Computed values

r2SCAN gives LaSO3Cl in P21/m a mean S–neighbor distance (3 nearest neighbors) of 1.545 Å.

HSE06 gives CuAg in Fd-3m (remark: doubtful: it includes the strain energy of another functional's geometry) a heat of formation of 0.11 eV per atom.